## cubic Rb2MgHgF6 (space group Fm-3m, no. 225)
DFT (PBEsol) results
ρ: 5.379 g/cm3
⟨d_NN⟩: 2.232 angstrom
lattice constant a: 8.571 angstrom
mean distance between the mercury site and the 6 closest atoms: 2.291 angstrom

## monoclinic Rb2Al2Se3S (space group Pm, no. 6)
DFT (PBEsol) results
absorption edge at α = 10 μm⁻¹: 3.844 eV
reflectance at 589 nm: 13.81 %
refractive index at a wavelength of 589 nm: 2.183
k (589 nm): 0.000
refractive index at a wavelength of 193 nm: 2.030
k (193 nm): 1.797

## HgSe2 (space group Fm-3m)
rSCAN results
near-Fermi-level density of states (DOS, window half-width ≈ 0.2 eV): 0.819 states/eV per atom
average Fermi velocity: 6.329 10⁵ m/s

## hexagonal Ca3As2 (space group P63/mmc, no. 194)
hybrid DFT (HSE06) results
absorption edge at α = 10 μm⁻¹: 2.863 eV
reflectance at 589 nm: 21.79 %
refractive index at a wavelength of 589 nm: 2.751
k (589 nm): 0.001
refractive index at a wavelength of 193 nm: 1.435
k (193 nm): 1.677